Task: estimate the r2SCAN result for a (110) slab of tetragonal CsRb4Br5 (cesium rubidium bromide) (I4/mmm) (13.9 Å film).
Answer: calculated direct band gap 4.845 eV

Q: What does PBEsol give for orthorhombic Na2LiNb3Rh3In3 (Imm2) (remark: doubtful)?
A: The mean high-frequency relative permittivity is 28.74 and the n∞ (orientational average) is 5.361.

Task: estimate the HSE06 result for a (110) slab of tetragonal MoNiAu2 intermetallic (P4mm) (3.9 Å film).
Answer: D(E) averaged from about 0.2 eV below to about 0.2 eV above EF 0.236 states/eV per atom

Task: estimate the PBEsol result for Ta2Nb2MoP5 (P-6m2).
Answer: D(E) averaged from about 0.4 eV below to about 0.4 eV above EF 0.301 states/eV per atom

Task: estimate the r2SCAN result for lead incorporated on the gallium sublattice (Pb_Ga) in MAX-phase Nb2GaC (1 in 8).
Answer: a-axis lattice constant 3.155 Å, cell parameter along the c axis 13.64 Å, mean dopant-site bond length (CN = 12) 3.034 Å and change in average atomic volume 1.771 %

Task: estimate the HSE06 result for a (001) slab of orthorhombic Hf5TaRu6 intermetallic (Immm) (13.6 Å film) (remark: doubtful).
Answer: D(E) averaged from about 0.2 eV below to about 0.2 eV above EF 0.386 states/eV per atom

Q: What does HSE06 give for aluminum incorporated on the niobium sublattice (Al_Nb) in A15 Nb3Ge (Pm-3n) (1 in 24) (remark: doubtful: the average over energy may be far from the value at the Fermi level itself, and can even change the other way)?
A: The D(E) averaged from about 0.4 eV below to about 0.4 eV above EF is 0.688 states/eV per atom.

Q: What does EAM (force field) give for orthorhombic Ni3Fe3Cu2 intermetallic (Cmmm)?
A: The elastic-constant Debye temperature TD is 375.0 K.

Q: What does HSE06 give for a neutral Si vacancy in Y4SiSe3 (I4/mmm) (32-atom cell)?
A: The D(E) averaged from about 0.4 eV below to about 0.4 eV above EF is 0.359 states/eV per atom.

Task: estimate the r2SCAN result for a (110) slab of tetragonal HfCu4Zn4 intermetallic (I4/mmm) (11.9 Å film).
Answer: specific surface energy 1.31 J/m^2

Q: What does HSE06+D3 give for a 2D form of orthorhombic Hf2SSe3 (Pmn2_1) (2 layers)?
A: The electron effective mass m* is 0.36 m_0.

Q: What does HSE12 give for a (100) slab of monoclinic In2AlAs3 (indium aluminum arsenide) (C2) (6.3 Å film)?
A: The calculated direct band gap is 1.134 eV.